First-principles data

* N-incorporated SiO<sub>2</sub> on the polar surfaces of 4H-SiC, Si atom (bonded to 2 O at 1.64 to 1.66 Å, 1 C at 2.00 Å and 1 Si at 2.53 Å; 1.4 Å from the defect's centre; 1.3 Å into the amorphous SiO2 from the interface at the C face (000-1) of 4H-SiC) at an O vacancy (charge 0; 1.5 Å into the amorphous SiO2 from the interface at the C face (000-1) of 4H-SiC) in a stack: HSE06 (remark: one small model of the interface) net charge on Si from ground-state IAO population analysis 1.20 e
* Si2N2O on Si(001), Si atom (bonded to 3 O at 1.63 to 1.66 Å and 1 Si at 2.47 Å; 1.4 Å from the defect's centre; 1.3 Å into the amorphous Si2N2O from the interface) at an O vacancy (charge 0; 0.1 Å into the Si from the interface) in a stack: HSE06 (remark: one small model of the interface) net charge on Si from ground-state IAO population analysis 1.38 e
* SiO2 on Si0.75Ge0.25(001) strained to Si, Si atom (bonded to 3 Si at 2.35 to 2.43 Å; 2.0 Å from the defect's centre; 6.6 Å into the Si0.75Ge0.25 from the interface) at a Ge vacancy (charge -1; spin moment 1 μB; 7.7 Å into the Si0.75Ge0.25 from the interface) in a stack: HSE06 (remark: one small model of the interface; the alloy is an ordered stand-in) net charge on Si from ground-state IAO population analysis -0.09 e
* ZrO<sub>2</sub> on Si(001) with an interfacial SiO<sub>2</sub> layer, Si atom (bonded to 1 H at 1.60 Å and 3 Si at 2.33 to 2.35 Å; bonded to the added H; 6.9 Å into the Si from the Si/SiO2 interface at the channel's lower face) at interstitial H (charge +1; 7.8 Å into the Si from the Si/SiO2 interface at the channel's lower face) in a stack: HSE06 (remark: one small model of the interface) net charge on Si from ground-state IAO population analysis 0.22 e